Simulation summary

We ran LAK on r2SCAN geometries on an O atom (bonded to 4 In; 2.21 Å from the defect) at interstitial H (charge -1; as a hydroxyl; nearest metals In at 2.6 Å, In at 2.7 Å, In at 2.7 Å, In at 2.8 Å and In at 2.9 Å) in amorphous In2O3 (a-In2O3) (remark: such values missed their lab check; a learned potential made the glass; it may ionize in a larger cell; metals trap two of the electrons, and in HSE06 such forms are almost never as stable as charge +1) and found that its ¹⁷O C_Q is 1.28 MHz.
We ran r2SCAN with semicore states on an O atom (bonded to 3 In and 1 Zn at 2.02 to 2.19 Å) in amorphous phase of In-Ga-Zn-O with 10:1:1 cation stoichiometry (defect-free, quenched sample 4) (remark: such values missed their lab check; a learned potential made the glass) and found that its ¹⁷O C_Q is -2.46 MHz.
We ran r²SCAN on an O atom (bonded to 1 In, 1 Ga and 2 Zn; 3.30 Å from the defect) at interstitial H (charge +1; as a hydroxyl; nearest metals In at 2.6 Å, Zn at 2.7 Å, In at 2.7 Å, Ga at 2.7 Å and In at 2.8 Å) in amorphous phase of In-Ga-Zn-O with 3:1:1 cation stoichiometry (remark: such values missed their lab check; a learned potential made the glass) and found that its ¹⁷O C_Q is 1.48 MHz and its η (EFG) is 0.63.
We ran HSE06 on r2SCAN geometries on an O atom (bonded to 3 In and 1 Ga; 2.77 Å from the defect) at an O vacancy holding two H (charge 0; as two H on metals; the missing O was bonded to 4 In; nearest metals In at 2.1 Å, In at 2.2 Å, In at 2.6 Å, In at 2.6 Å and In at 3.3 Å) in amorphous phase of In-Ga-Zn-O with 4:2:3 cation stoichiometry (remark: such values missed their lab check; a learned potential made the glass; the sign means little, as η is near 1) and found that its ¹⁷O C_Q is 1.83 MHz.
When an O atom (bonded to 2 In and 1 Ga at 1.94 to 2.12 Å) in amorphous In-Ga oxide (In:Ga = 3:1) (defect-free, quenched sample 4) is calculated with r²SCAN (remark: such values missed their lab check; a learned potential made the glass), the ¹⁷O C_Q is 4.82 MHz and the η (EFG) is 0.68.
We ran LAK on r2SCAN geometries on an O atom (bonded to 1 In and 2 Ga at 1.85 to 2.17 Å) in amorphous InGaO_x (In/Ga = 1/2) (defect-free, quenched sample 2) (remark: such values missed their lab check; a learned potential made the glass) and found that its ¹⁷O C_Q is 4.81 MHz.
When an O atom (bonded to 1 In and 3 Zn; 2.83 Å from the defect) at an O vacancy holding one H (charge -1; as H on metal; the missing O was bonded to 2 In and 2 Zn; nearest metals In at 1.6 Å, In at 1.9 Å, In at 2.5 Å, Zn at 2.5 Å and Zn at 2.8 Å) in amorphous phase of In-Ga-Zn-O with 5:1:6 cation stoichiometry is calculated with LAK on r2SCAN geometries (remark: such values missed their lab check; a learned potential made the glass; it may ionize in a larger cell; metals trap two of the electrons, and in HSE06 such forms are almost never as stable as charge +1; includes a lasting rearrangement of the glass), the ¹⁷O C_Q is 1.44 MHz.
When an O atom (bonded to 1 Ga and 2 Zn; 3.69 Å from the defect) at interstitial H (charge +1; as a hydroxyl; nearest metals Ga at 2.5 Å, Zn at 2.6 Å, Zn at 2.6 Å, Ga at 2.7 Å and In at 2.7 Å) in amorphous phase of In-Ga-Zn-O with 1:1:2 cation stoichiometry is calculated with r²SCAN (remark: such values missed their lab check; a learned potential made the glass; the sign means little, as η is near 1), the ¹⁷O C_Q is -4.28 MHz and the η (EFG) is 0.97.
We ran r²SCAN on an O atom (bonded to 3 In and 1 Zn; 4.00 Å from the defect) at an O vacancy (charge +2; the missing O was bonded to 2 In and 1 Ga; nearest metals In at 2.2 Å, In at 2.5 Å, Ga at 3.0 Å, Ga at 3.1 Å and In at 3.3 Å) in amorphous phase of In-Ga-Zn-O with 3:1:2 cation stoichiometry (remark: such values missed their lab check; a learned potential made the glass; includes a lasting rearrangement of the glass) and found that its ¹⁷O C_Q is 1.90 MHz and its η (EFG) is 0.73.
We ran HSE06 on r2SCAN geometries on an O atom (bonded to 1 In and 3 Zn; 2.76 Å from the defect) at interstitial H (charge -1; as H on metal; nearest metals Zn at 1.6 Å, Zn at 1.8 Å, In at 2.2 Å, Zn at 2.6 Å and Zn at 3.4 Å) in amorphous InZnO_x (In/Zn = 1/3) (remark: such values missed their lab check; a learned potential made the glass; usually not the lowest form at this charge; includes a lasting rearrangement of the glass) and found that its ¹⁷O C_Q is 1.42 MHz.
When an O atom (bonded to 3 In and 1 Zn; to 2 In and 2 Zn without the defect; 2.27 Å from the defect) at an O vacancy (charge 0; the missing O was bonded to 2 In and 2 Zn; nearest metals In at 1.4 Å, Zn at 1.8 Å, In at 2.4 Å, Zn at 2.8 Å and In at 3.8 Å) in amorphous InGaZnO4 (a-InGaZnO4) is calculated with r²SCAN (remark: such values missed their lab check; a learned potential made the glass), the ¹⁷O C_Q is -3.66 MHz and the η (EFG) is 0.77.
When an O atom (of a hydroxyl; neighbours Zn at 1.92 Å (which has 4 O), In at 2.18 Å (5 O); H at 0.990 Å; 0.99 Å from the defect) at interstitial H (charge +1; as a hydroxyl; nearest metals Zn at 2.4 Å, In at 2.5 Å, Ga at 2.5 Å, Ga at 2.5 Å and Zn at 2.6 Å) in amorphous In-Ga-Zn oxide (In:Ga:Zn = 2:1:2) is calculated with r²SCAN (remark: such values missed their lab check; a learned potential made the glass), the ¹⁷O C_Q is -5.06 MHz and the η (EFG) is 0.27.
We ran LAK on r2SCAN geometries on an O atom (bonded to 1 Ga and 3 Zn; 3.53 Å from the defect) at interstitial H (charge -1; as H on metal; nearest metals Zn at 1.7 Å, Zn at 1.8 Å, Zn at 2.4 Å, Zn at 2.6 Å and Zn at 2.6 Å) in amorphous phase of In-Ga-Zn-O with 1:1:4 cation stoichiometry (remark: such values missed their lab check; a learned potential made the glass; usually not the lowest form at this charge) and found that its ¹⁷O C_Q is -2.36 MHz.
When an O atom (bonded to 3 Ga; 3.85 Å from the defect) at interstitial H (charge -1; as H on metal; nearest metals Ga at 1.7 Å, Ga at 2.2 Å, In at 2.3 Å, In at 2.9 Å and Ga at 3.1 Å) in amorphous InGaO_x (In/Ga = 1/1) is calculated with LAK on r2SCAN geometries (remark: such values missed their lab check; a learned potential made the glass; usually not the lowest form at this charge; includes a lasting rearrangement of the glass), the ¹⁷O C_Q is 4.69 MHz.
When an O atom (bonded to 4 In; 3.08 Å from the defect) at interstitial H (charge -1; as H on metal; nearest metals In at 2.0 Å, In at 2.0 Å, Zn at 2.8 Å, In at 2.9 Å and In at 3.8 Å) in amorphous InZnO_x (In/Zn = 1/1) is calculated with r²SCAN (remark: such values missed their lab check; a learned potential made the glass; usually not the lowest form at this charge), the ¹⁷O C_Q is 1.14 MHz and the η (EFG) is 0.61.
We ran LAK on r2SCAN geometries on an O atom (bonded to 1 In and 2 Ga; 3.47 Å from the defect) at an O vacancy (charge +2; the missing O was bonded to 1 In, 1 Ga and 1 Zn; nearest metals Zn at 2.1 Å, Ga at 2.7 Å, In at 2.9 Å, Zn at 3.4 Å and Ga at 3.5 Å) in amorphous phase of In-Ga-Zn-O with 1:2:1 cation stoichiometry (remark: such values missed their lab check; a learned potential made the glass; includes a lasting rearrangement of the glass) and found that its ¹⁷O C_Q is 5.82 MHz.
We ran LAK on r2SCAN geometries on an O atom (bonded to 3 In; 2.38 Å from the defect) at interstitial H (charge -1; as a hydroxyl; nearest metals Ga at 2.3 Å, In at 2.5 Å, In at 2.7 Å, In at 2.9 Å and Zn at 3.2 Å) in amorphous phase of In-Ga-Zn-O with 2:2:1 cation stoichiometry (remark: such values missed their lab check; a learned potential made the glass; metals trap two of the electrons, and in HSE06 such forms are almost never as stable as charge +1) and found that its ¹⁷O C_Q is 5.54 MHz.
We ran HSE06 on r2SCAN geometries on an O atom (bonded to 1 Ga and 2 Zn at 1.81 to 1.93 Å) in amorphous In-Ga-Zn oxide (In:Ga:Zn = 5:1:3) (defect-free, quenched sample 2) (remark: such values missed their lab check; a learned potential made the glass) and found that its ¹⁷O C_Q is 3.41 MHz.
We ran LAK on r2SCAN geometries on an O atom (bonded to 3 Ga; 3.22 Å from the defect) at an O vacancy (charge +2; the missing O was bonded to 3 Ga; nearest metals Ga at 1.9 Å, Ga at 2.0 Å, Ga at 2.1 Å, Ga at 2.7 Å and Ga at 2.9 Å) in amorphous Ga2O3 (a-Ga2O3) (remark: such values missed their lab check; a learned potential made the glass; the sign means little, as η is near 1) and found that its ¹⁷O C_Q is 4.74 MHz.
When an O atom (bonded to 3 Ga; 2.47 Å from the defect) at interstitial H (charge -1; as H on metal; nearest metals Ga at 1.6 Å, Ga at 1.9 Å, Ga at 2.6 Å, Zn at 2.7 Å and Zn at 3.2 Å) in amorphous GaZnO_x (Ga/Zn = 2/1) is calculated with LAK on r2SCAN geometries (remark: such values missed their lab check; a learned potential made the glass; usually not the lowest form at this charge), the ¹⁷O C_Q is 5.22 MHz.
We ran r²SCAN on an O atom (bonded to 2 In and 2 Zn; 2.82 Å from the defect) at an O vacancy holding one H (charge +1; as H on metal; the missing O was bonded to 2 In and 1 Zn; nearest metals Zn at 1.8 Å, In at 2.0 Å, In at 2.3 Å, In at 3.3 Å and Zn at 3.5 Å) in amorphous phase of In-Ga-Zn-O with 2:1:3 cation stoichiometry (remark: such values missed their lab check; a learned potential made the glass) and found that its ¹⁷O C_Q is -1.96 MHz and its η (EFG) is 0.50.
We ran HSE06 on r2SCAN geometries on an O atom (bonded to 1 In and 2 Ga; 2.86 Å from the defect) at interstitial H (charge +1; as a hydroxyl; nearest metals Ga at 2.4 Å, In at 2.7 Å, Ga at 2.8 Å, Ga at 3.0 Å and In at 3.2 Å) in amorphous InGaO_x (In/Ga = 2/1) (remark: such values missed their lab check; a learned potential made the glass) and found that its ¹⁷O C_Q is 6.06 MHz.